Calculated properties

Crystal & Symmetry & Case & Theory & Remark & Energy of formation [eV] \\
\hline
tetragonal MgCu5Ga2 & P4/mmm & neutral antisite copper on the gallium sublattice (8-fold site), 32-atom simulation cell, with respect to the elemental phases & GGA-PBEsol & - & 0.5 \\
rhombohedral LaSc3O6 & R3 & neutral copper at an interstitial site, 40-atom simulation cell, with respect to the elemental phases & r²SCAN & - & 4.5 \\
tetragonal Nb5Ru & P4/mmm & neutral ruthenium vacancy, 24-atom supercell, Nb-rich conditions & r²SCAN & - & 2.2 \\
NaO & Cmce & neutral F interstitial, 32-atom cell, O-rich & r²SCAN & - & -2.6 \\
orthorhombic RaSr3S4 & Cmmm & neutral strontium interstitial, 32-atom simulation cell, with respect to the elemental phases & r²SCAN & - & 4.2 \\
Pt2S2SeTe & P2/m & neutral Se vacancy, 24-atom cell, from the pure elements & r2SCAN-L & doubtful: it includes the strain energy of another functional's geometry & 1.7 \\
tetragonal BaAuAl2Ge & I4mm & neutral barium vacancy, 25-atom simulation cell, with respect to the elemental phases & HSE & doubtful: it includes the strain energy of another functional's geometry & 3.3 \\
monoclinic In5Sn2Bi4 & P2/m & neutral antisite bismuth on the tin sublattice, 33-atom simulation cell, with respect to the elemental phases & AM05 & doubtful: it includes the strain energy of another functional's geometry & 0.0 \\